tetragonal calcium copper oxide (CaCuO2) (P4/mmm, no. 123), (110) biaxial strain, ε = +0.8%
functional: hybrid DFT (HSE06)
computed bandgap energy: 0.0 eV
lab value: unstrained CaCuO2 (P4/mmm): band gap = 1.5 eV

Ti2SiC (R3m)
functional: hybrid DFT (HSE06)
elastic tensor component C13: 98.00 GPa
elastic tensor component C33: 372.6 GPa
elastic tensor component C44: 143.0 GPa
Poisson's ratio ν_H in the Hill approximation: 0.201
v_L (polycrystal): 8.944 km/s
isotropic aggregate V_S: 5.472 km/s